First-principles data

HSE gives a Zr_Co center in full-Heusler Co2FeSi (1 in 16) a density of states N(E) averaged over approximately EF ± 0.4 eV of 0.213 states/eV per atom, a spin polarisation of the electronic states near the Fermi level of 26.34 %, a cell spin magnetic moment of 43 μB and a largest single-site spin moment (m_max) of 3.312 μB.
BEEF-vdW predicts that Zr2Ta3Fe (R-3m) has a density of states N(E) averaged over approximately EF ± 0.4 eV of 0.892 states/eV per atom.
OFR2 predicts that Si substituting for Ga in Mg2PtGaO6 (R3) (1 in 4) has a density of states N(E) averaged over approximately EF ± 0.4 eV of 0.386 states/eV per atom.
HSE gives a Sn_Sc center in cubic barium scandium oxide BaScO3 (Pm-3m) (1 in 8) a density of states N(E) averaged over approximately EF ± 0.4 eV of 0.741 states/eV per atom.
optB88-vdW predicts that a Cu_Ag center in tetragonal silver gallium selenide AgGa2Se4 (P-42m) (1 in 4) has a density of states N(E) averaged over approximately EF ± 0.4 eV of 0.435 states/eV per atom.
TPSS gives ScTaCr4 (F-43m) a density of states N(E) averaged over approximately EF ± 0.4 eV of 0.686 states/eV per atom.
MN12-SX predicts that Ge substituting for Si in CoAl6Si2 (P-62m) (25% Ge) has a density of states N(E) averaged over approximately EF ± 0.4 eV of 0.181 states/eV per atom.
HSE12s predicts that hexagonal Ti-Ta-Zn compound Ti2TaZn6 (P6/mmm) has a density of states N(E) averaged over approximately EF ± 0.4 eV of 0.469 states/eV per atom.
HSE predicts that an Al_Sn center (next to 6 Nb and 6 Sn) in trigonal C2Nb3Sn2Ti (P3m1) (1 in 8) has a density of states N(E) averaged over approximately EF ± 0.4 eV of 0.407 states/eV per atom.
HSE predicts that an Y_Mg^0 center (site 2 of 2) in tetragonal Mg-Y-Ti compound Mg6YTi (P4/mmm) (32-atom cell) has a density of states N(E) averaged over approximately EF ± 0.4 eV of 0.490 states/eV per atom, a spin polarisation of the electronic states near the Fermi level of -10.91 %, a cell spin magnetic moment of 10.51 μB and a largest single-site spin moment (m_max) of 1.886 μB.
r²SCAN predicts that an Ag_Pd center (8-fold site) in trigonal Mg-Pd-Al compound Mg3Pd4Al2 (P-3m1) (1 in 16) has a density of states N(E) averaged over approximately EF ± 0.4 eV of 0.344 states/eV per atom.
r²SCAN gives a vanadium-for-Ti substitution in D019 InTi3 (1 in 18) a density of states N(E) averaged over approximately EF ± 0.4 eV of 1.086 states/eV per atom.
HSE predicts that a Bi_Sb center in hexagonal hafnium copper antimonide Hf5CuSb3 (P63/mcm) (1 in 12) has a density of states N(E) averaged over approximately EF ± 0.4 eV of 0.428 states/eV per atom.
GGA-PBEsol gives a Bi_Cu center in tetragonal CuO2Sr (1 in 8) (remark: doubtful: the average over energy may be far from the value at the Fermi level itself, and can even change the other way) a density of states N(E) averaged over approximately EF ± 0.4 eV of 0.167 states/eV per atom.
GAM predicts that rhombohedral palladium sulfide Pd3S8 (R-3) has a density of states N(E) averaged over approximately EF ± 0.4 eV of 0.482 states/eV per atom.
MS2 gives a Cu_Ni center (site 3 of 4) in trigonal Ru-Ni compound RuNi (P3m1) (25% Cu) a density of states N(E) averaged over approximately EF ± 0.4 eV of 1.078 states/eV per atom.
GGA-PBEsol predicts that Y2Al3S6 (C2) has a density of states N(E) averaged over approximately EF ± 0.4 eV of 0.334 states/eV per atom.
HSE predicts that an Ir_Pt center in tetragonal Sr-Pt-Cd compound SrPt2Cd4 (P42/mnm) (1 in 8) has a density of states N(E) averaged over approximately EF ± 0.4 eV of 0.320 states/eV per atom.
r²SCAN gives a Zn_Al center (site 3 of 3) in monoclinic Sr-Al compound SrAl12 (C2/m) (1 in 24) a density of states N(E) averaged over approximately EF ± 0.4 eV of 0.387 states/eV per atom.
r2SCAN+D3(BJ) predicts that a Sb_Se center (site 3 of 3) in trigonal PtSSe3Ta (P3m1) (1 in 12) has a density of states N(E) averaged over approximately EF ± 0.4 eV of 0.450 states/eV per atom.
GGA-PBEsol predicts that a H_i^0 center in orthorhombic hafnium chromium nitride Hf2CrN3 (Immm) (30-atom cell) has a density of states N(E) averaged over approximately EF ± 0.4 eV of 0.319 states/eV per atom, a spin polarisation of the electronic states near the Fermi level of -13.05 %, a cell spin magnetic moment of 11.4 μB and a largest single-site spin moment (m_max) of 2.228 μB.
r²SCAN gives Nb4Cr3 (P6/mmm) a density of states N(E) averaged over approximately EF ± 0.4 eV of 0.926 states/eV per atom.
r2SCAN-L gives a Ge_Al center (site 1 of 3) in tetragonal Ru-Ni-Pt-Al compound Ru2Ni3PtAl6 (P4/mmm) (4.17% Ge) a density of states N(E) averaged over approximately EF ± 0.4 eV of 0.397 states/eV per atom.
r²SCAN gives a Ta_Hf center in hexagonal hafnium zirconium nitride HfZrN2 (P-6m2) (12.5% Ta) a density of states N(E) averaged over approximately EF ± 0.4 eV of 0.255 states/eV per atom.
r²SCAN predicts that orthorhombic lanthanum yttrium silicide LaYSi2 (Amm2) has a density of states N(E) averaged over approximately EF ± 0.4 eV of 0.611 states/eV per atom, a shear modulus (VRH average) of 53.41 GPa, a Hill Young's modulus EH of 130.0 GPa, a ΔH_mix relative to LaSi (Cmcm) and YSi (Cmcm) of 40.62 meV/atom, a Poisson's ratio (Voigt–Reuss–Hill average) of 0.217 and an aggregate compressional wave velocity VP of 5.478 km s⁻¹.
rVV10 predicts that a Ti_Pt^0 center in trigonal Pt2S2Se4Ti (P-3m1) (36-atom cell) (remark: doubtful: the average over energy may be far from the value at the Fermi level itself, and can even change the other way) has a density of states N(E) averaged over approximately EF ± 0.4 eV of 0.457 states/eV per atom.
MS-PBEl predicts that Hf2Zr2S3O3 (Cm) has a density of states N(E) averaged over approximately EF ± 0.4 eV of 0.365 states/eV per atom.
HSE predicts that a V_Hf^0 center in orthorhombic hafnium tantalum silicide HfTa3Si2 (Fmm2) (36-atom cell) has a density of states N(E) averaged over approximately EF ± 0.4 eV of 0.440 states/eV per atom.
r2SCAN+rVV10 gives orthorhombic magnesium chromium iron boride MgCrFe2B4 (Pmmm) a density of states N(E) averaged over approximately EF ± 0.4 eV of 0.326 states/eV per atom, a spin polarisation of the electronic states near the Fermi level of -17.89 % and a largest single-site spin moment (m_max) of 1.709 μB.
r²SCAN gives cubic Co-Pt-Al compound Co3PtAl4 (Im-3m) a density of states N(E) averaged over approximately EF ± 0.4 eV of 0.351 states/eV per atom, a spin polarisation of the electronic states near the Fermi level of 27.45 %, a shear modulus (VRH average) of 101.7 GPa, a Hill Young's modulus EH of 256.8 GPa, a largest single-site spin moment (m_max) of 0.796 μB and a ΔH_mix relative to CoAl (Pm-3m) and PtAl (Pm-3m) of 1.877 meV/atom.
GGA-PBEsol gives a Nb_Hf center (6-fold site) in tetragonal hafnium silicide Hf3Si2 (P4/mbm) (2.78% Nb) a density of states N(E) averaged over approximately EF ± 0.4 eV of 0.629 states/eV per atom.
r2SCAN+D3(BJ) gives monoclinic HfTe8TiVZr (Cm) a density of states N(E) averaged over approximately EF ± 0.4 eV of 0.382 states/eV per atom, a spin polarisation of the electronic states near the Fermi level of 38.77 %, a largest single-site spin moment (m_max) of 1.782 μB and a ΔH_mix relative to Zr2TiVTe8 (C2/m) and Hf2TiVTe8 (C2/m) of 0.287 meV/atom.